Calculated properties

monoclinic zirconium oxide in P2_1/c, O-site F next to Zr-site Hf, charge 0, spin 1/2, on the O site with 3 Zr at a mean 2.09 Å, about C1 symmetry, nucleus: Zr with 7 O at 2.09 to 2.28 Å, 3.37 Å from the atom with the most spin / PBEsol on HSE06 geometries (remark: hardly checked against measurements for such a metal; the orbital term is left out, and may be large; the isotropic part lacks core polarization) / axial ⁹¹Zr hyperfine coupling b (A∥ = a + 2b): -4.63 MHz
hafnium zirconate (HfZrO4) in Pc, Hf-site Al next to O-site N, polar orthorhombic phase, Hf and Zr in alternate (001) planes, charge +1, spin 1/2, on the O site with 2 Hf and 1 Zr at a mean 2.11 Å, about C1 symmetry, nucleus: Zr with 6 O at 2.03 to 2.22 Å and 1 N at 2.36 Å, 2.36 Å from the atom with the most spin / r2SCAN on HSE06 geometries (remark: the isotropic part lacks core polarization; in a test radical the isotropic part was over 25% off the all-electron value) / axial ⁹¹Zr hyperfine coupling b (A∥ = a + 2b): 0.52 MHz
zircon-type ZrSiO4, Zr-site La next to an O vacancy defect, charge 0, spin 1/2, about Cs symmetry, nucleus: Zr with 7 O at 2.06 to 2.26 Å, 3.17 Å from the atom with the most spin / PBEsol on HSE06 geometries (remark: this charge is never the stable one; the isotropic part lacks core polarization) / axial ⁹¹Zr hyperfine coupling b (A∥ = a + 2b): -3.40 MHz